| Compound | Symmetry | System | Theory | Remark | Potassium Bader net charge at a total defect charge of -1 [e] |
|---|---|---|---|---|---|
| alpha-Si3N4 | P31c | interstitial K | DFT (r2SCAN) | this charge state isn't settled | 0.74 |
| 4H-SiC | P63mc | interstitial K | DFT (r2SCAN) | this charge state isn't settled | 0.53 |